Simulation summary

ωB97M(2) with measured sublimation enthalpies gives the reaction 3/4 [AlH(CH3)2]2(g) + 1/2 [RhCl3]2(g) → Rh(s) + 3/2 Al(CH3)Cl2(g) + 3/2 CH4(g) (remark: the same calculation in ωB97M-V missed its lab check) a reaction enthalpy at 298 K of -6.06 eV. ωB97M(2) with measured sublimation enthalpies predicts that the reaction Mo((CH3)3CN)2(N(CH3)2)2(g) + 16/3 O3(g) → Mo(s) + 12 CO(g) + 15 H2(g) + 4 NO(g) (remark: the same calculation in ωB97M-V missed its lab check) has a reaction enthalpy at 298 K of -17.77 eV. CCSD(T) with measured sublimation enthalpies gives the reaction Ru(CH2CHCHCH2)(PhEt)(g) + H2(g) → Ru(s) + PhEt(g) + 2 C2H4(g) (PhEt: ethylbenzene) a reaction enthalpy at 298 K of -0.64 eV. ωB97M(2) with measured sublimation enthalpies gives the reaction Ir(CH2CHCHCH2)Cp(g) + 15/2 chd(g) → Ir(s) + 17/2 C6H6(g) + 4 H2(g) + 3 CH4(g) (chd: 1,3-cyclohexadiene) (remark: the same calculation in ωB97M-V missed its lab check) a reaction enthalpy at 298 K of -5.52 eV.